formula  space group  functional  bulk modulus [GPa]
Pd3Ag2AuO6  P2/m  MACE-MPA-0 (machine-learned potential)  114